First-principles data

Compound; Space group; System; Theory; Mean density of states in a window of roughly ±0.2 eV centred on E_F [states/eV per atom]
Ge₃C (11-20); R3m; 7.1 Å thick layer; PBE; 0.249